Calculated properties

Task: estimate the DFT-r2SCAN result for P diffusion along the coincidence interface of Mo(001) with TiN(001) (surface cell ratio 8:9, misorientation 45°, ε1 = -0.7% and ε2 = -0.7% in TiN) (remark: this method missed its lab check; an idealized interface).
Answer: E(substitutional P) − E(most stable P state there) 0.00 eV, relative stability of the P_Mo–V_Mo pair (energy above the most stable P state there) 0.64 eV and energy penalty for P as an interstitial or interstitialcy relative to its most stable state there 1.19 eV